Formula; Method; Remark; Result
Al self-diffusion in bulk fcc Al; PBEsol; the same calculation in r2SCAN missed its lab check; activation energy for diffusion (including any defect formation energy) 1.39 eV
diffusion of Au through the fcc Cu lattice; RPBE; the same calculation in r2SCAN missed its lab check; activation energy for diffusion (including any defect formation energy) 1.57 eV
Mo self-diffusion along the Σ5 (001) twist grain boundary in bcc Mo; RPBE; the same calculation in r2SCAN missed its lab check; "Q ∥ [310] (incl. any defect formation) 1.81 eV; Q ∥ [-130] (incl. any defect formation) 1.81 eV; minimum activation energy over directions, referenced to bulk diffusion -2.14 eV"